Simulation summary

When HfSnO4 (I-4m2) is calculated with r2SCAN (remark: without LO-TO splitting), the highest optical phonon frequency at Γ is 721 cm-1.

We ran PBEsol on Sr4In6O12Te (I-43m, #217) (remark: without LO-TO splitting) and found that its highest optical phonon frequency at Γ is 651 cm-1.